Calculated properties

Formula  Case  Theory  Remark  log10 k_b (s⁻¹ per site, unit coverages) at 300 °C
the reaction HfCpCl* → Hf(Cp)* + Cl* on Si-terminated HfSi(210) (axes b < c < a)  -  harmonic transition-state theory on r2SCAN+rVV10//rev-vdW-DF2  the same calculation in rev-vdW-DF2 missed its lab check on barriers; a lower minimum than the products' lies just after the saddle  9.9
the reaction Rh(EtCp)(cod)* → Rh(cyclo[CCH2CH2CHCHCH2CH2CH])(EtCp)* + H* on Rh(211)  cod: 1,5-cyclooctadiene  harmonic transition-state theory on RPBE//rev-vdW-DF2  an adsorbate's ring lies on the surface, and has nearly left its metal  -3.7
dissociation of adsorbed Si3H8 into adsorbed SiH3SiHSiH3 and adsorbed H on Ni-terminated δ-Ni2Si(100), axes ordered b < a < c, at a CO precoverage of 5.7 nm⁻²  A = 1.05 nm²  harmonic transition-state theory on RPBE//rev-vdW-DF2  the layer rearranges into a higher form than its reference, and a lower one may exist; an adsorbate has partly split  9.2
reaction Ti(N(CH3)2)3(NH2)(Cp)* → Ti(N(CH3)2)3(Cp)* + NH2* on N/Ti-terminated TiN(100)  -  harmonic transition-state theory on optB88-vdW//rev-vdW-DF2  the same calculation in rev-vdW-DF2 missed its lab check on barriers  11.5